4Hb-TaSe2 (space group P6_3/mmc)
functional: DFT (LDA)
N(E) within ~0.4 eV of EF: 0.558 states/eV per atom

PtCuAl6 (space group Pmmm)
functional: r2SCAN+D3(BJ)+SOC
N(E) within ~0.4 eV of EF: 0.333 states/eV per atom

Hf4VGa3 (space group I4/mcm)
functional: HSEsol
N(E) within ~0.4 eV of EF: 0.715 states/eV per atom

(100)-oriented ordered Cd0.2Hg0.8Se0.6Te0.4 surface (space group Imm2), film 4.5 angstroms in thickness
functional: DFT-PBEsol
ionisation energy: 5.2 eV

Ti4TaV3Si8 (space group Pmm2), neutral vanadium-on-Ti antisite defect (site 4 of 4), 32 atoms per supercell, pure elements as reference
functional: DFT-PBEsol
ΔEf: 0.5 eV

Ta2Nb2Ru (space group I4/mmm), Ti substituting for Ta, 1 in 10
functional: rev-vdW-DF2
N(E) within ~0.4 eV of EF: 0.671 states/eV per atom

6R-CaSi2, neutral Ca vacancy, supercell size: 24 atoms, chemical potential limit: Si-rich
functional: optB86b-vdW
remark: doubtful: it includes the strain energy of another functional's geometry
ΔEf: 1.5 eV

WO2F2, 2D form
functional: DFT-PBEsol
calculated bandgap energy: 0.0 eV

ordered Ta0.25Nb0.75Co2Al (space group Pm-3m)
functional: LAK
remark: doubtful: it includes the strain energy of another functional's geometry
formation energy: -0.4 eV/atom

Pd2CuAl4 (space group P4/mmm), Cd substituting for Al, 1 in 16
functional: DFT-HSE06
remark: doubtful: it includes the strain energy of another functional's geometry
substitutional energy: 1.0 eV

ordered W0.5Mo0.5STe (space group R3m), substitutional Bi impurity at the Mo site, 1 out of 4
functional: r2SCAN+rVV10
lattice constant a: 3.403 Å
lattice parameter c: 40.68 Å
average distance from the dopant site to its 6 nearest neighbors: 2.892 Å
ΔV_atom/V_atom: 4.285 %

Pt4Ag5 (space group I4/mmm)
functional: DFT-HSE06
remark: doubtful: it includes the strain energy of another functional's geometry
formation energy: 0.0 eV/atom

HfCu4Al (space group F-43m), neutral Cu-on-Hf antisite defect, 48 atoms per supercell, pure elements as reference
functional: DFT-r2SCAN
remark: doubtful
ΔEf: 0.4 eV

(100)-oriented Hf2Nb3TiC6 surface (space group C2/m), film 4.8 angstroms in thickness
functional: r2SCAN+SOC
remark: doubtful: it includes the strain energy of another functional's geometry
surface formation energy: 3.7 J/m2

Ba2LaTaO6 (space group R-3), substitutional Zr impurity at the La site, 1 out of 4
functional: optB88-vdW
remark: doubtful
net spin magnetic moment per cell: 0.333 μ_B
largest local magnetic moment (spin contribution): 0.081 μ_B

NbV5IrAu (space group Pmm2)
functional: SOGGA
formation energy: -0.3 eV/atom